DFT results

With r2SCAN+rVV10, we obtain for a B atom (bonded to 3 Br) of gaseous boron tribromide (BBr3) (one molecule in free space) a d(B–Br) of 1.90 Å.